Relaxed structures from a DFT study of interstitial H near the interface of HfO2/SiO2 on Si(110)

They can include metastable forms and reference structures, such as a clean host or a free molecule. Learned potentials proposed many of the starting structures, and made any amorphous part.

A periodic cell (H5Hf34O130Si122, net moment 1 μB), relaxed in r2SCAN:
291
Lattice="10.8885 0 0 0 11.549 0 -0.6497 0.8591 35.8661" pbc="T T T"
Si 2.389 5.839 0.142
Si 8.005 5.973 0.229
Si 6.69 7.945 0.214
Si 2.532 9.847 0.234
Si 6.742 3.935 0.302
Si 1.17 7.894 0.303
Si 7.885 10.004 0.293
Si 2.565 2.111 0.419
Si 1.209 0.204 0.531
Si 6.477 0.343 0.478
Si 8.078 2.02 0.477
Si 1.091 3.921 0.475
Si 3.913 5.937 2.044
Si 5.29 7.881 2.142
Si 5.338 4.042 2.23
Si 9.316 5.951 2.23
Si 3.871 9.773 2.199
Si 9.311 9.822 2.224
Si 3.915 2.154 2.324
Si 10.706 7.887 2.257
Si 10.744 0.142 2.418
Si 5.162 0.179 2.356
Si 9.415 2.07 2.375
Si 10.676 4.027 2.381
Si 2.576 5.956 4.07
Si 6.601 7.864 4.119
Si 6.623 0.155 4.194
Si 2.527 2.129 4.216
Si 7.966 2.089 4.218
Si 6.641 4.041 4.187
Si 1.189 4.058 4.239
Si 7.989 5.965 4.17
Si 1.173 7.858 4.179
Si 2.547 9.763 4.168
Si 7.978 9.778 4.166
Si 1.231 0.158 4.268
Si 3.899 5.949 6.048
Si 5.262 0.164 6.099
Si 10.706 0.164 6.123
Si 3.917 2.103 6.107
Si 9.347 2.097 6.139
Si 5.269 4.031 6.098
Si 10.705 4.035 6.146
Si 9.338 5.955 6.102
Si 5.264 7.862 6.055
Si 10.722 7.855 6.116
Si 3.914 9.78 6.094
Si 9.352 9.778 6.095
Si 2.557 2.093 8.024
Si 6.626 4.022 8.027
Si 2.561 5.934 8.015
Si 7.971 5.956 8.014
Si 1.198 7.863 8.035
Si 6.601 7.869 7.983
Si 2.549 9.781 8.026
Si 7.978 9.774 8.014
Si 1.203 11.708 7.998
Si 6.628 11.705 8.006
Si 7.983 2.095 8.073
Si 1.195 4.016 8.054
Si 10.679 11.692 9.845
Si 3.93 2.075 9.938
Si 9.384 5.967 9.89
Si 5.237 7.873 9.901
Si 9.33 9.78 9.947
Si 5.246 11.673 9.897
Si 9.38 2.081 9.989
Si 5.301 3.997 9.972
Si 10.703 4.041 9.962
Si 3.93 5.919 9.958
Si -0.16 7.881 9.956
Si 3.854 9.777 9.997
Si 1.095 11.712 11.738
Si 2.446 2.086 11.758
Si 6.828 3.982 11.792
Si 8.051 5.971 11.787
Si 6.659 7.844 11.753
Si 6.609 11.705 11.781
Si 8.037 1.982 11.93
Si 1.204 4.034 11.854
Si 2.587 5.953 11.908
Si 1.191 7.821 11.892
Si 8.004 9.782 11.91
Si 2.468 9.804 11.961
O 0.427 3.838 13.299
Si 5.355 4.056 13.533
Si 5.122 0.383 13.56
Si 3.815 2.303 13.599
Si 5.347 7.969 13.671
Si 4.058 9.884 13.726
Si -0.174 11.713 13.689
Si 4.052 5.963 13.775
Si -0.132 7.731 13.828
Si 9.45 9.671 13.83
Si 9.125 6.014 13.866
Si 9.037 1.77 14.104
Si 9.988 3.898 14.269
O 1.168 11.892 14.684
H 5.902 0.556 14.783
H 8.075 6.32 14.875
O 6.306 8.297 14.968
O 3.26 2.743 15.132
O 5.601 3.931 15.213
O 0.766 7.755 15.244
O 3.455 5.437 15.261
O 8.676 9.389 15.268
O 8.084 1.329 15.383
O 3.83 9.716 15.362
Si 4.068 4.007 15.845
H 0.634 4.571 15.982
Si 7.219 9.187 15.953
O 6.716 10.71 16.224
Si 1.205 11.538 16.25
O 0.398 10.139 16.376
Si 0.903 8.618 16.599
Si 7.511 0.51 16.674
Si 3.427 9.925 16.891
O 2.659 11.357 16.921
O 0.459 1.133 17.057
O 2.411 8.683 17.185
Si 0.064 4.655 17.325
O 3.991 3.941 17.442
O 9.562 5.499 17.428
O 7.214 8.407 17.354
O 6.467 1.4 17.56
O 8.727 11.63 17.662
O -0.022 8.048 17.77
O 10.543 3.263 18.03
O 4.507 9.944 18.099
O 1.215 5.373 18.208
Si 0.498 1.958 18.421
O 7.134 5.879 18.669
Si 8.725 5.791 18.762
O 1.961 2.307 19.038
Si 6.496 1.825 19.132
Hf 6.882 7.939 19.211
O 7.326 3.171 19.346
O 9.023 7.362 19.262
Si 10.511 8.061 19.322
Hf 3.652 3.766 19.382
Hf 9.109 11.182 19.528
O -0.139 1.086 19.669
O 4.805 7.943 19.681
Si 4.23 9.511 19.66
O 4.989 2.109 19.767
Si 1.329 5.665 19.807
O 7.704 9.652 19.886
O 7.24 0.642 20.006
O 2.916 5.692 20.038
O 10.381 9.514 20.018
O 9.057 4.985 20.13
O 0.632 7.099 20.137
O 2.729 9.809 20.135
O 5.066 4.793 20.484
O 0.644 4.445 20.598
Hf 7.036 4.568 20.732
O 5.212 10.177 20.757
O 6.714 6.732 21.031
Hf 1.613 1.505 21.099
O 3.002 3.008 21.163
Hf 4.484 6.651 21.423
Hf 6.899 10.789 21.63
O 9.021 11.328 21.567
O 3.183 12.069 21.794
Hf 4.597 2.143 22.002
Hf 10.11 4.706 22.002
O 3.108 8 22.049
O 0.728 11.247 22.009
O 6.403 3.087 22.071
O 9.556 7.476 22.14
Hf 2.5 10.031 22.148
Hf 9.994 9.469 22.267
O 8.081 5.054 22.558
O 7.796 9.236 22.61
O 5.659 12.045 22.648
O 9.457 2.913 22.73
O 3.42 5.609 22.84
Hf 7.733 7.151 22.841
O 1.022 2.208 22.854
O 0.96 8.829 22.971
O 0.53 5.599 23.072
O 5.622 7.437 23.127
Hf 10.141 0.918 23.255
Hf 1.802 7.034 23.497
O 3.765 2.916 23.748
Hf 7.58 2.947 23.775
O 3.796 10.058 23.767
O 8.237 1.012 23.92
O 9.798 10.529 23.922
O 5.992 4.707 24.466
Hf 4.026 4.854 24.564
Hf 4.891 8.529 24.634
O 6.297 10.165 24.642
Hf 4.972 11.713 24.598
O 6.052 1.91 24.816
Hf 1.911 2.326 24.767
O 8.346 6.75 24.776
O 3.342 7.173 24.872
O 0.19 1.181 25.032
O 3.13 0.797 25.277
O 2.085 4.306 25.296
O 0.699 6.862 25.399
Hf 8.278 10.58 25.43
O 7.969 3.549 25.672
Hf 7.158 5.477 26.038
O 5.876 7.115 26.016
O 9.711 9.248 26.02
Hf 9.801 7.371 26.145
O 8.873 12.07 26.51
O 4.52 9.274 26.618
O 3.897 5.445 26.665
O 5.271 11.838 26.657
Hf 6.457 2.369 26.761
Hf 1.75 5.707 26.828
O 1.601 2.078 26.906
O 7.376 9.866 27.093
Hf -0.104 12.099 27.068
O 4.404 2.598 27.188
Hf 3.259 0.825 27.432
O 6.24 4.3 27.425
O 8.579 6.172 27.356
O 1.744 10.869 27.392
Hf 4.465 7.373 27.472
O 0.142 4.693 27.579
O 2.453 7.576 27.628
Hf 5.734 10.238 27.945
O -0.12 7.439 28.009
Hf 1.125 9.069 28.27
Hf 4.399 4.208 28.426
O 6.803 1.658 28.542
O -0.426 1.778 28.511
O 2.459 4.589 28.497
O -0.508 10.473 28.465
Hf 1.042 3.069 28.718
Hf 9.773 5.695 28.995
O 4.906 6.086 29.037
O 5.358 8.53 28.958
O 4.3 11.468 29.037
O 2.641 1.865 29.282
O 8.25 4.651 29.75
O 8.033 11.314 29.669
Si 9.497 10.645 29.823
Si 7.307 1.18 29.987
O 0.187 4.357 30.143
O 1.738 9.004 30.08
O 4.711 3.316 30.299
O 9.179 9.168 30.293
Hf 4.11 1.169 30.616
O 8.343 2.216 30.637
Hf 5.353 7.232 30.649
O 9.756 6.756 30.668
O 6.035 0.931 30.945
O -0.465 11.462 30.861
Si 8.171 3.764 31.09
O 7.223 7.529 31.051
Si 8.781 7.912 31.201
O 3.99 8.42 31.386
Si 2.394 8.497 31.489
O 0.422 2.31 31.623
Si 0.051 3.896 31.709
Si 5.193 4.056 31.709
O 4.817 5.601 31.719
O 6.788 3.917 31.906
O 1.804 7.034 31.865
Si -0.224 0.888 32.109
O 9.393 4.09 32.13
O 3.285 11.764 32.118
O 1.113 4.654 32.659
O 8.997 8.375 32.737
O 1.973 9.497 32.676
O 4.407 3.073 32.768
O 9.27 1.097 32.895
Si 1.294 6.202 33.144
Si 2.271 11.018 33.134
O 0.853 11.785 33.106
O -0.173 6.645 33.626
Si 9.578 7.689 34.057
Si 4.333 3.024 34.401
O 2.281 6.418 34.434
Si 8.939 1.13 34.467
O 2.75 10.936 34.693
O 8.418 6.872 34.836
O 8.113 2.47 34.875
O 2.787 3.029 34.872
O 5.091 4.378 34.904
H 5.133 8.777 34.892
O 8.158 11.304 34.851
O 5.018 1.657 34.952
O 10.24 8.834 34.99
O -0.539 1.239 35.209
H -0.497 4.609 35.196

A periodic cell (H5Hf34O130Si122, charge +1), relaxed in r2SCAN:
291
Lattice="10.8885 0 0 0 11.549 0 -0.6497 0.8591 35.8661" pbc="T T T"
Si 2.413 5.848 0.167
Si 6.77 3.958 0.348
Si 8.029 5.997 0.272
Si 1.192 7.905 0.314
Si 6.724 7.974 0.259
Si 2.551 9.864 0.25
Si 7.922 10.034 0.336
Si 6.511 0.372 0.517
Si 8.113 2.049 0.522
Si 2.595 2.135 0.483
Si 1.116 3.94 0.54
Si 1.241 0.227 0.565
Si 3.941 5.961 2.079
Si 5.319 7.907 2.183
Si 3.898 9.798 2.223
Si 5.368 4.067 2.283
Si 9.347 5.976 2.274
Si 10.738 7.91 2.281
Si 9.347 9.85 2.266
Si 5.19 0.205 2.389
Si 9.449 2.1 2.421
Si 3.943 2.181 2.394
Si 10.778 0.172 2.457
Si 10.709 4.055 2.451
Si 2.61 5.986 4.113
Si 6.654 0.186 4.222
Si 6.674 4.071 4.244
Si 8.022 5.994 4.218
Si 1.203 7.887 4.208
Si 6.634 7.894 4.162
Si 2.58 9.792 4.201
Si 8.01 9.809 4.205
Si 1.264 0.188 4.313
Si 7.998 2.12 4.26
Si 2.562 2.16 4.298
Si 1.225 4.09 4.312
Si 5.293 0.201 6.122
Si 3.94 5.979 6.091
Si 5.304 7.894 6.103
Si 10.753 7.891 6.149
Si 3.949 9.813 6.132
Si 9.38 9.815 6.137
Si 10.74 0.201 6.171
Si 3.953 2.14 6.2
Si 9.382 2.136 6.18
Si 5.308 4.064 6.167
Si 10.742 4.069 6.228
Si 9.373 5.984 6.153
Si 1.244 0.213 8.047
Si 6.653 0.213 8.022
Si 6.643 7.891 8.036
Si 2.599 2.14 8.142
Si 8.017 2.144 8.108
Si 6.645 4.055 8.117
Si 2.606 5.963 8.056
Si 8.015 5.973 8.073
Si 1.249 7.889 8.056
Si 2.586 9.825 8.069
Si 8.003 9.819 8.058
Si 1.234 4.056 8.152
Si 5.263 7.892 9.945
Si 9.43 9.819 9.938
Si -0.164 11.771 9.894
Si 5.272 11.76 9.911
Si 9.413 2.162 10.026
Si 3.926 5.94 10.027
Si 9.427 5.969 9.957
Si -0.117 7.895 9.961
Si 3.923 9.829 10.025
Si 3.908 2.141 10.132
Si 5.311 4.035 10.083
Si -0.1 4.065 10.108
Si 6.748 7.911 11.748
Si 6.787 11.746 11.663
Si 8.068 5.988 11.842
Si 1.155 11.765 11.781
Si 1.229 7.875 11.887
Si 8.108 9.821 11.864
Si 8.087 2.114 11.977
Si 6.748 4.063 11.981
Si 2.57 5.963 11.981
Si 2.507 9.85 11.95
Si 2.472 2.146 12.087
Si 1.095 4.059 12.193
Si 5.348 11.803 13.412
Si 5.421 8.109 13.604
Si 4.069 9.937 13.701
Si -0.111 11.711 13.712
Si 4.053 2.067 13.84
Si 9.263 6.014 13.837
Si -0.128 7.819 13.782
Si 9.462 9.736 13.82
Si 3.846 6.427 13.916
Si 5.492 3.855 13.964
Si 9.238 1.906 14.075
Si 10.445 4.013 14.162
O 4.657 5.136 14.508
H 6.194 0.35 14.603
O 1.233 11.807 14.723
H 8.277 6.225 14.937
O 6.324 8.428 14.946
H 2.89 6.818 14.975
O 0.736 7.879 15.206
O 8.698 9.486 15.275
O 3.845 9.844 15.349
O 8.234 1.439 15.354
O 6.19 3.361 15.413
O 4.001 1.933 15.565
O 0.264 4.224 15.672
Si 7.246 9.261 15.957
O 6.787 10.804 16.3
Si 1.205 11.544 16.307
Si 5.166 2.653 16.457
O 0.333 10.193 16.517
Si 7.591 0.625 16.586
Si 0.858 8.659 16.599
Si 3.415 9.924 16.884
O 0.478 1.219 17.001
O 2.626 11.335 17.033
O 2.39 8.68 17.129
Si -0.141 4.517 17.2
O 9.396 5.411 17.342
O 7.209 8.44 17.329
O 6.288 1.575 17.365
O 4.516 3.515 17.621
O -0.077 8 17.708
O 8.684 11.928 17.717
O 1.06 5.269 17.991
O 10.385 3.204 18.067
O 4.505 9.894 18.086
Si 0.446 1.96 18.416
O 7.033 5.87 18.631
Si 8.625 5.752 18.702
O 1.914 2.348 19.008
Si 6.407 1.817 19.16
O 8.959 7.318 19.195
Hf 6.825 7.925 19.17
O 7.231 3.158 19.282
Si 10.452 8.002 19.261
Hf 3.613 3.709 19.396
Hf 9.086 11.15 19.497
O -0.118 1.016 19.64
Si 1.243 5.564 19.599
O 4.747 7.882 19.65
Si 4.187 9.455 19.642
O 4.933 1.986 19.826
O 2.836 5.592 19.797
O 7.687 9.635 19.82
O 7.151 0.573 19.874
O 0.579 6.998 20.009
O 10.345 9.458 19.963
O 8.975 4.947 20.066
O 2.698 9.793 20.119
O 0.58 4.386 20.477
O 4.996 4.765 20.529
Hf 6.978 4.556 20.719
O 5.191 10.091 20.739
O 6.687 6.709 21
Hf 1.593 1.459 21.09
O 2.99 2.956 21.16
Hf 4.475 6.642 21.438
O 8.966 11.334 21.491
Hf 6.863 10.741 21.589
O 3.153 12.027 21.814
Hf 10.087 4.663 21.919
Hf 4.574 2.105 22.047
O 6.39 3.04 22.032
O 3.071 7.968 22.013
O 0.687 11.202 21.982
O 9.539 7.45 22.085
Hf 2.476 9.993 22.144
Hf 9.979 9.44 22.215
O 8.059 5.027 22.514
O 7.765 9.198 22.532
O 5.646 11.99 22.628
O 9.439 2.88 22.672
O 1.007 2.166 22.835
O 3.375 5.578 22.798
Hf 7.724 7.123 22.808
O 0.925 8.788 22.94
O 0.5 5.546 22.998
O 5.596 7.406 23.096
Hf 10.125 0.895 23.25
Hf 1.76 6.981 23.461
O 3.729 2.909 23.747
Hf 7.567 2.924 23.747
O 3.779 10.015 23.759
O 8.232 1.008 23.915
O 9.733 10.493 23.859
O 5.964 4.696 24.431
Hf 3.996 4.859 24.556
Hf 4.876 8.49 24.634
O 6.298 10.113 24.619
Hf 4.975 11.663 24.599
O 8.324 6.759 24.744
O 6.019 1.889 24.766
Hf 1.901 2.298 24.77
O 3.323 7.124 24.824
O 0.179 1.135 25.016
O 3.134 0.768 25.267
O 2.06 4.285 25.285
O 0.674 6.815 25.357
Hf 8.275 10.538 25.435
O 7.944 3.531 25.639
Hf 7.143 5.457 26.013
O 5.847 7.085 25.998
O 9.749 9.246 25.999
Hf 9.794 7.359 26.121
O 8.862 12.032 26.504
O 4.515 9.251 26.608
O 5.306 11.818 26.644
Hf 6.426 2.352 26.73
O 3.871 5.428 26.657
Hf 1.725 5.682 26.826
O 1.586 2.043 26.894
O 7.374 9.787 27.07
Hf -0.112 12.062 27.067
O 4.384 2.573 27.171
O 8.572 6.15 27.321
Hf 3.253 0.796 27.425
O 6.208 4.292 27.385
O 1.734 10.842 27.39
Hf 4.452 7.344 27.477
O 0.127 4.656 27.573
O 2.444 7.558 27.612
Hf 5.744 10.199 27.941
O -0.117 7.403 27.972
Hf 1.112 9.045 28.273
Hf 4.385 4.178 28.427
O -0.436 1.746 28.503
O 6.796 1.723 28.532
O 2.446 4.554 28.481
O 10.367 10.441 28.474
Hf 1.024 3.042 28.724
O 5.362 8.5 28.95
Hf 9.756 5.674 28.981
O 4.887 6.057 29.037
O 4.304 11.44 29.014
O 2.634 1.83 29.261
O 8.001 11.319 29.587
O 8.241 4.628 29.734
Si 9.453 10.633 29.812
Si 7.297 1.187 29.958
O 0.184 4.356 30.134
O 1.715 8.971 30.084
O 4.673 3.295 30.315
O 9.09 9.172 30.296
Hf 4.103 1.14 30.601
O 8.342 2.196 30.636
O 9.741 6.764 30.631
Hf 5.34 7.204 30.657
O 6.029 0.917 30.916
O -0.536 11.457 30.865
Si 8.164 3.747 31.081
O 7.206 7.487 31.087
Si 8.76 7.897 31.207
O 3.978 8.403 31.37
Si 2.382 8.477 31.497
O 0.409 2.3 31.585
Si 0.046 3.889 31.701
Si 5.177 4.039 31.721
O 4.798 5.583 31.722
O 6.776 3.902 31.886
O 1.797 7.018 31.887
Si -0.245 0.888 32.102
O 9.386 4.086 32.115
O 3.283 11.752 32.11
O 1.107 4.635 32.662
O 9.017 8.353 32.739
O 1.978 9.489 32.679
O 4.414 3.084 32.813
O 9.278 1.131 32.926
Si 2.264 11.014 33.13
O 0.845 11.776 33.075
Si 1.293 6.18 33.166
O -0.177 6.616 33.648
Si 9.594 7.684 34.072
Si 4.361 3.048 34.447
Si 8.978 1.161 34.505
O 2.281 6.399 34.455
O 2.739 10.953 34.69
O 8.158 2.501 34.925
O 2.822 3.059 34.941
O 5.125 4.4 34.945
O 8.429 6.894 34.869
H 5.165 8.808 34.939
O 8.203 11.335 34.9
O 5.053 1.68 34.989
O -0.614 8.832 34.989
O -0.485 1.266 35.222
H -0.485 4.621 35.273

A periodic cell (H5Hf34O130Si122, net moment 1 μB), relaxed in r2SCAN:
291
Lattice="10.8885 0 0 0 11.549 0 -0.6497 0.8591 35.8661" pbc="T T T"
Si 2.389 5.849 0.156
Si 6.697 7.968 0.245
Si 2.532 9.861 0.238
Si 6.746 3.956 0.328
Si 8.007 5.993 0.256
Si 1.168 7.906 0.306
Si 7.892 10.029 0.324
Si 1.216 0.223 0.544
Si 6.484 0.369 0.509
Si 8.087 2.044 0.501
Si 2.572 2.131 0.451
Si 1.093 3.937 0.519
Si 3.913 5.959 2.068
Si 5.293 7.904 2.17
Si 3.874 9.797 2.213
Si 5.343 4.065 2.257
Si 9.322 5.974 2.256
Si 10.712 7.91 2.271
Si 9.316 9.846 2.255
Si 5.169 0.202 2.389
Si 10.752 0.165 2.437
Si 9.422 2.094 2.402
Si 3.919 2.177 2.359
Si 10.682 4.051 2.429
Si 2.579 5.982 4.102
Si 6.605 7.889 4.15
Si 6.628 0.182 4.232
Si 7.974 2.115 4.246
Si 6.648 4.068 4.213
Si 7.997 5.992 4.197
Si 1.177 7.888 4.199
Si 2.556 9.791 4.189
Si 7.982 9.804 4.199
Si 1.234 0.182 4.292
Si 2.532 2.155 4.253
Si 1.194 4.085 4.292
Si 5.269 0.196 6.142
Si 3.922 2.134 6.146
Si 5.275 4.06 6.125
Si 3.902 5.976 6.085
Si 9.348 5.986 6.13
Si 5.269 7.888 6.088
Si 10.73 7.891 6.143
Si 3.923 9.81 6.12
Si 9.348 9.808 6.134
Si 10.712 0.191 6.151
Si 9.356 2.127 6.168
Si 10.712 4.066 6.209
Si 1.215 0.192 8.024
Si 7.979 5.984 8.038
Si 6.598 7.888 8.023
Si 6.621 0.203 8.064
Si 2.564 2.13 8.067
Si 7.99 2.129 8.099
Si 1.199 4.049 8.132
Si 6.628 4.051 8.055
Si 2.569 5.963 8.061
Si 1.218 7.901 8.058
Si 2.575 9.821 8.063
Si 7.965 9.808 8.057
Si 9.402 5.996 9.907
Si 5.239 7.885 9.95
Si 10.687 11.728 9.864
Si 3.884 2.138 10.018
Si 9.393 2.123 10.011
Si 5.302 4.028 10.003
Si 3.908 5.931 10.027
Si -0.148 7.918 9.968
Si 3.902 9.827 10.033
Si 9.339 9.816 9.972
Si 5.261 11.753 9.984
Si -0.172 4.073 10.066
Si 1.113 11.734 11.748
Si 2.356 2.172 11.845
Si 6.844 4.02 11.812
Si 8.081 5.996 11.805
Si 6.692 7.876 11.78
Si 1.236 7.87 11.877
Si 8.024 9.822 11.94
Si 6.66 11.771 11.866
Si 8.104 2.057 11.984
Si 2.537 5.942 11.984
Si 2.514 9.846 11.975
Si 1.018 4.073 12.126
Si 5.357 4.095 13.534
Si 5.14 0.439 13.619
Si 3.814 2.338 13.598
Si 5.375 8.003 13.682
Si -0.131 11.716 13.703
Si 4.056 6.005 13.803
Si 9.275 6.001 13.812
Si -0.077 7.785 13.789
Si 9.491 9.693 13.836
Si 4.09 9.921 13.757
Si 9.219 1.899 14.119
Si 10.438 3.994 14.158
O 1.239 11.851 14.671
H 5.842 0.724 14.873
H 8.282 6.22 14.903
O 6.364 8.329 14.956
O 3.262 2.774 15.128
O 5.61 3.948 15.207
O 0.838 7.807 15.192
O 3.478 5.469 15.29
O 8.759 9.347 15.282
O 8.231 1.479 15.401
O 3.851 9.698 15.386
O 0.255 4.231 15.662
Si 4.081 4.024 15.846
Si 7.278 9.232 15.929
O 6.832 10.787 16.102
Si 1.246 11.537 16.246
O 0.418 10.154 16.396
Si 7.6 0.583 16.624
Si 0.911 8.623 16.578
Si 3.436 9.909 16.912
O 2.688 11.352 16.941
O 0.49 1.157 17.003
H 4.89 6.944 17.081
Si -0.131 4.503 17.199
O 2.403 8.681 17.21
O 7.213 8.495 17.348
O 4.023 3.917 17.436
O 9.404 5.393 17.352
O 6.514 1.412 17.523
O 8.773 11.648 17.638
O -0.071 8.017 17.682
O 10.404 3.171 18.04
O 1.062 5.254 18.003
O 4.524 9.925 18.113
Si 0.459 1.926 18.4
O 7.044 5.873 18.634
Si 8.635 5.752 18.707
O 1.919 2.309 19.01
Si 6.496 1.799 19.107
O 8.967 7.327 19.171
Hf 6.832 7.926 19.166
Si 10.464 8.002 19.238
O 7.297 3.16 19.341
Hf 3.634 3.716 19.354
Hf 9.098 11.129 19.496
O -0.128 1.007 19.637
Si 1.245 5.551 19.61
O 4.987 2.057 19.748
O 4.76 7.913 19.681
Si 4.21 9.488 19.667
O 2.831 5.587 19.849
O 7.683 9.616 19.883
O 7.238 0.606 19.971
O 0.577 6.99 19.994
O 10.36 9.445 19.967
O 8.99 4.98 20.088
O 2.709 9.802 20.123
O 0.573 4.371 20.481
O 5.012 4.775 20.5
Hf 6.988 4.547 20.725
O 5.199 10.134 20.768
O 6.693 6.715 21.007
Hf 1.598 1.464 21.07
O 2.98 2.96 21.141
Hf 4.476 6.635 21.417
O 9.019 11.292 21.533
Hf 6.895 10.76 21.612
O 3.163 12.032 21.788
Hf 10.088 4.657 21.925
Hf 4.577 2.107 21.981
O 3.075 7.964 22.017
O 0.709 11.201 21.988
O 6.379 3.058 22.058
O 9.536 7.443 22.086
Hf 2.476 9.997 22.138
Hf 9.981 9.431 22.23
O 8.066 5.022 22.53
O 7.785 9.207 22.599
O 5.646 12.013 22.629
O 9.433 2.87 22.679
O 1.002 2.166 22.823
O 3.386 5.573 22.797
Hf 7.724 7.123 22.807
O 0.933 8.782 22.945
O 0.507 5.547 22.997
O 5.594 7.401 23.099
Hf 10.126 0.878 23.226
Hf 1.77 6.98 23.453
O 3.744 2.889 23.725
Hf 7.568 2.911 23.746
O 3.772 10.021 23.756
O 8.22 0.974 23.889
O 9.782 10.49 23.891
O 5.968 4.685 24.441
Hf 4.002 4.831 24.533
Hf 4.867 8.493 24.617
O 6.275 10.128 24.62
Hf 4.957 11.68 24.576
Hf 1.893 2.295 24.74
O 8.325 6.734 24.75
O 6.038 1.879 24.793
O 3.319 7.125 24.833
O 0.173 1.148 25.007
O 3.115 0.769 25.255
O 2.064 4.277 25.268
O 0.672 6.813 25.36
Hf 8.265 10.543 25.401
O 7.95 3.522 25.643
Hf 7.14 5.45 26.008
O 5.853 7.085 25.995
O 9.706 9.225 26.004
Hf 9.784 7.345 26.119
O 8.857 12.034 26.484
O 3.878 5.415 26.645
O 4.498 9.239 26.597
O 5.257 11.809 26.635
Hf 6.437 2.346 26.737
Hf 1.733 5.678 26.801
O 1.583 2.049 26.882
Hf -0.121 12.068 27.046
O 7.358 9.828 27.063
O 4.388 2.568 27.174
O 8.565 6.144 27.329
Hf 3.242 0.796 27.408
O 6.219 4.278 27.398
O 1.726 10.839 27.372
Hf 4.447 7.34 27.456
O 0.126 4.666 27.561
O 2.434 7.548 27.603
Hf 5.719 10.205 27.918
O -0.136 7.413 27.984
Hf 1.107 9.042 28.258
Hf 4.382 4.179 28.412
O 6.792 1.653 28.523
O -0.445 1.753 28.486
O 2.443 4.558 28.472
O 10.368 10.451 28.462
Hf 1.023 3.043 28.698
O 5.345 8.501 28.937
Hf 9.757 5.673 28.974
O 4.887 6.057 29.024
O 4.283 11.437 29.013
O 2.621 1.834 29.258
O 8.012 11.294 29.64
O 8.239 4.623 29.726
Si 9.477 10.629 29.813
Si 7.291 1.161 29.965
O 0.179 4.339 30.127
O 1.719 8.974 30.07
O 4.675 3.292 30.301
O 9.161 9.155 30.293
Hf 4.091 1.14 30.588
O 8.33 2.19 30.626
O 9.736 6.737 30.647
Hf 5.34 7.211 30.633
O 6.017 0.911 30.92
O -0.503 11.457 30.859
O 7.208 7.512 31.049
Si 8.158 3.741 31.07
Si 8.767 7.892 31.195
O 3.976 8.398 31.368
Si 2.38 8.479 31.482
O 0.408 2.297 31.613
Si 0.039 3.885 31.695
Si 5.176 4.039 31.704
O 4.804 5.585 31.706
O 6.773 3.897 31.88
O 1.787 7.023 31.876
Si -0.245 0.881 32.106
O 9.378 4.076 32.109
O 3.268 11.759 32.106
O 1.094 4.642 32.654
O 8.993 8.351 32.733
O 1.972 9.489 32.667
O 4.405 3.083 32.794
O 9.261 1.106 32.911
Si 2.257 11.012 33.125
O 0.834 11.768 33.094
Si 1.279 6.187 33.153
O -0.188 6.625 33.64
Si 9.574 7.684 34.062
Si 4.337 3.046 34.425
O 2.266 6.405 34.446
Si 8.949 1.151 34.486
O 2.735 10.941 34.686
O 8.123 2.49 34.9
O 2.793 3.059 34.905
O 5.099 4.399 34.926
O 8.412 6.888 34.857
H 5.139 8.802 34.924
O 8.174 11.326 34.888
O 5.019 1.68 34.986
O 10.248 8.835 34.983
O -0.52 1.268 35.212
H -0.506 4.621 35.249
